Simulation summary

Within r²SCAN+rVV10, Pt3AuIn7Sn in R3m, #160 is found to have a width of the hyperbolic range of photon energy of 0.00 eV, a chroma C* of 9, a lightness L* of 77, a redness a* of 9, a yellowness b* of 0.0 and a least plasma energy over polarisations of 6.76 eV. CuBe2BS4 in I-42m, #121 (temperature: 300) was studied in Boltzmann equation in PET-MAD, on a structure that the potential relaxed and DFT didn't, where its share of the lattice thermal conductivity that is tunnelling between modes at 300 K by the Boltzmann equation in a learned potential equals 1.09 %, its share of the heat-carrying phonons' scattering that is by four-phonon collisions at 300 K by the Boltzmann equation in a learned potential equals 7.4 %, its free path beyond which half of the heat is carried at 300 K by the Boltzmann equation in a learned potential equals 187.0 nm, its lattice thermal conductivity along a at 300 K by the Boltzmann equation in a learned potential equals 18.92 W/(m K), its lattice thermal conductivity along b at 300 K by the Boltzmann equation in a learned potential equals 18.92 W/(m K) and its lattice thermal conductivity along c at 300 K by the Boltzmann equation in a learned potential equals 18.66 W/(m K).